Simulation summary

We ran r²SCAN with HSE06 band edges on a Mn(Sc) center in xenotime-type O4PSc and found that its no. of unpaired electrons for defect charge +1 is 3, its no. of unpaired electrons for defect charge 0 is 4 and its no. of unpaired electrons for defect charge -1 is 5.
We ran hybrid DFT (HSE06) on Y(Zr)–Mg(Zr) in monoclinic O2Zr in P2_1/c, No. 14 (remark: the host may rearrange around Mg_Zr–Y_Zr(+2)) and found that its magnetic moment (q = +2) is 3 μ_B.
We ran DFT (r2SCAN) on a Ca2NiSn2(20-1) slab in C2/m, No. 12 (top layer Ca, then Ca and Sn) and found that its WF is 2.8 eV.
We ran r²SCAN with HSE06 band edges on a Li(Zn) center in wurtzite-derived N2SiZn (growth conditions most conducive to defect formation) (remark: further charges may be stable) and found that its defect formation energy at mid-gap is 0.67 eV.
We ran r²SCAN+rVV10 with HSE06 band edges on a Li(Mg) center in CdMgTe2 in I-42d, No. 122 (growth conditions most conducive to defect formation) (remark: further charges may be stable) and found that its defect formation energy at mid-gap is 0.20 eV.
When a SSn(021) slab in Cmcm, No. 63 (top layer Sn, then S) is calculated with r²SCAN+rVV10, the surface energy per unit area is 0.2 J/m^2.
When Te vacancy in BaCa5Te6 in C2/m (site 8j at 0.24 0.33 0.74) is calculated with r²SCAN+rVV10 with HSE06 band edges (remark: further charges may be stable), the ZPL (h⁺ capture at q = +1) is 1.19 eV, the reorganization energy for hole capture by the q = +1 defect is 0.59 eV, the mean phonon energy Eph for capture of a hole by the +1 charge state is 19 meV, the lower bound to the Huang-Rhys S factor for hole capture at a centre in charge state +1 is 31.7, the classical barrier for nonradiative hole capture in charge state +1 is 0.15 eV and the Eem (radiative h⁺ capture, initial charge +1) is 0.60 eV.
We ran DFT (r2SCAN) on an O4Y2(010) slab in C2/m, No. 12 (top layer YO2, then YO2) and found that its theoretical surface band gap is 3.28 eV.